Computed values

## isolated slab with 8 metal-atom layers built from bulk P21/c HfO$_{2}$ in the (110) orientation, pristine surface, (2×1) cell
r2SCAN+rVV10 results
remark: not checked against measurements; the k-mesh can miss a band edge
electron affinity (from the bulk band edge, mean of both faces): 1.64 eV